DFT results

MgCu₃Zn₂ (10-10) surface (No. 194), 3.6 Å film by HSE03 (remark: doubtful) => work function φ 4.02 eV
MgNi₂In (No. 194) by HSEsol => theoretical bandgap energy 0.00 eV
RhNi₃Se₈ (No. 164) by r²SCAN+D3(BJ) => atomic volume 18.3 Å³/atom
A15 Mo₃Al (No. 223), substitutional Nb on the Al site, 25% Nb by DFT-PBEsol (remark: doubtful: differences from other cells or methods may come from unequal k-meshes, smearings or other settings) => DOS near E_F (about ±0.4 eV) 0.545 states/eV per atom
CaLa₂HfO₆ (010) surface (No. 14), 6.0 Å film by DFT-r2SCAN => surface energy γ 1.13 J m⁻²
MnTa2S6 (C2/m) by r²SCAN+D3(BJ) => atomic volume 19.2 Å³/atom
D011 NiAl₃, substitutional Cd on the Al site (3-fold site), 1 in 24 by DFT-r2SCAN => cell parameter a 6.640 Å, lattice constant b 7.330 Å, lattice parameter c 4.769 Å, mean dopant–neighbour distance over the 3 closest atoms 2.569 Å, relative change in volume per atom 1.331 %
Y₂ScN₃ (010) surface (No. 71), 9.5 Å film by MS-PBEl => E_vac − E_VBM 3.08 eV
Ag3VTe4 (Pmn21), Br substituting for Te (site 3 of 3), 1 in 16 by DFT-r2SCAN (remark: doubtful: a label or description may not fit the structure that was computed) => mean dopant–neighbour distance over the 4 closest atoms 3.327 Å
CeCu₂Si₂ (100) surface (No. 139), 8.1 Å film by DFT-r2SCAN => DOS near E_F (about ±0.2 eV) 1.504 states/eV per atom
TiMnIrZn (No. 216) by DFT-r2SCAN => cell parameter a 6.124 Å, D_calc 10.43 g/cm^3, average nearest-neighbor distance ⟨d_NN⟩ 2.652 Å, shortest nearest-neighbor distance 2.652 Å
TiBr₂ (No. 12) by HSE06+D3 => atomic volume 23.5 Å³/atom
Sr2NiCu3Si2 (P3m1), (11-20) surface, 8.1 Å film by MACE-MPA-0 (machine-learned potential) => surface energy γ 1.00 J m⁻²
Ta₃Pd (No. 223), neutral Pd vacancy, 32-atom cell by DFT-PBEsol => DOS near E_F (about ±0.4 eV) 0.962 states/eV per atom
AuAsTe4 (C2/m) by DFT-r2SCAN => atomic volume 27.0 Å³/atom
Hf₄Ru₅Zn (No. 123), neutral Ru vacancy (14-fold site), 40-atom cell, from the pure elements by DFT-PBEsol => energy of formation 2.70 eV